Computed values

compound; symmetry; case; method; remark; result
monoclinic hafnium oxide; -; complex formed by N substituting for O and an O monovacancy, charge 0, spin 1/2, on the O site with 4 Hf at a mean 2.20 Å and the O site with 3 Hf at a mean 2.08 Å, about C1 symmetry, nucleus: Hf with 6 O at 2.03 to 2.23 Å, with the most spin; DFT-HSE06; "hardly checked against measurements for such a metal; the orbital term is left out, and may be large; the isotropic part lacks core polarization"; "¹⁷⁷Hf HFC principal value Aii (lowest in magnitude) 161 MHz; ¹⁷⁷Hf A-tensor eigenvalue of intermediate magnitude 166 MHz; ¹⁷⁷Hf HFC principal value Aii (greatest in magnitude) 204 MHz"
an adlayer of SiCl on Ni/Si-terminated NiSi(010) (axes b < a < c); -; 1.16 nm² cell; rev-vdW-DF2; -; "surface work function at 8.7 adsorbates/nm² 5.36 eV; q_Bader per adsorbate (average, 8.7 nm⁻²) 0.15 e"
GeH4 adsorbed on clean Ge(100)-(2×2), primitive cell, buckled dimers; -; coverage 0.78 per nm², reacted: split into GeH3 (on Ge) and H (on Ge), 1 Ge-H bond opened; ωB97M-V//r²SCAN+rVV10; "the same calculation in r2SCAN+rVV10 missed its lab check; other products may be lower"; adsorption energy of the reacted state relative to the gas-phase molecule (negative if exothermic) -1.36 eV
Si(nPr)Cl3 adsorbed on bare TiN(100); -; molecularly adsorbed at 0.86 per nm²; r²SCAN+rVV10; "at best metastable, as a reacted form is lower in r2SCAN+rVV10; a bond of the surface opens"; "Bader charge on the adsorbate (net, positive for electron loss) -0.05 e; ΔWF on adsorption 0.58 eV"
Ti2AlN; P6_3/mmc; interstitial Ru atom; PBEsol on r²SCAN geometries; not checked against measurements; impurity formation energy of Ru with μ_Ru = E_bulk(Ru) 1.75 eV
4H-silicon carbide; -; complex formed by Cl substituting for C and an interstitial H atom, 4H polytype, charge +2, Cs symmetry, atom: the defect's H, with 1 Si as neighbours; DFT-r2SCAN; the structure may be metastable in r2SCAN; "highest local vibrational mode (LVM) frequency with only this atom allowed to move 2288 cm^-1; Einstein wavenumber along the intermediate principal axis (all other atoms fixed) 1372 cm^-1; ν̃_E (softest axis, all other atoms fixed) 1259 cm^-1"
HfO2-on-SiO2 dielectric stack on the (110) surface of silicon; -; "Hf atom (bonded to 5 O at 1.91 to 2.16 Å; 1.8 Å into the amorphous HfO2 from the SiO2/HfO2 interface nearest the channel's lower face) in a stack"; r²SCAN ΔSCF on HSE06 geometries; "atoms' shifts narrowly missed their lab check; one small model of the interface; a final state kept from drawing electrons into an empty level; the frozen core made Hf's shifts 21% too large in test molecules"; core-level shift (CLS) of Hf 4f from its mean binding energy at interior sites of the amorphous HfO2 0.77 eV
gaseous BHMeCl; -; name: chloro(methyl)borane; B2GP-PLYP-D3(BJ)//ωB97X-D3(BJ); -; "vertical ionization energy 11.09 eV; adiabatic ionisation potential (AIP) 10.66 eV"
hydroxylated bixbyite In2O3(111), with 3.4 bridging OH per nm²; -; "surface In atom (bonded to 5 O, and to S of the adsorbate; 1.4 Å below the adsorbate-free surface's top heavy atom; one of 2 alike) beside the adsorbed product of the step OH* + EtSH → SEt* + H2O, coverage 0.56 per nm²"; HSE06 ΔSCF on r²SCAN+rVV10 geometries; "its lab check passed, but had no case like this; the product may have lower forms"; In 3d5/2 core-level shift with respect to the substrate line 0.13 eV
Mo; Im-3m; Sn on Mo's site; DFT-PBEsol; this method missed its lab check; one third of the trace of the isotropic elastic dipole tensor, Tr(P)/3 (positive if the defect expands the lattice) 6.6 eV
cobalt monosilicide (CoSi); P2_13; freestanding [111]-oriented nanowire, 0.75 nm in diameter,, 32 atoms per unit cell, composition Co16Si16; PBEsol on rescaled r²SCAN geometries; "partly reconstructed from the ideal cut; a lower magnetic state may have been missed"; "max. site magnetic moment 1.49 μ_B; min. on-site moment μ_min (negative if antiparallel to μ_max) -0.09 μ_B; sum of local magnetic moments per 32-atom cell 6.64 μ_B"
gas-phase reaction Sb(OEt)3 + H2O → Sb(OH)(OEt)2 + EtOH; -; -; transition-state theory on PBE0-D3(BJ); "not checked against measurements; the barrier from the reactants' complex may be much higher"; "log10 of the reaction frequency per molecule (s⁻¹) in 100 Pa of co-reactant at 200 °C -2.4; log10 of the reaction frequency per molecule (s⁻¹) in 100 Pa of co-reactant at 300 °C -1.7; log10 of the reaction frequency per molecule (s⁻¹) in 100 Pa of co-reactant at 400 °C -1.2"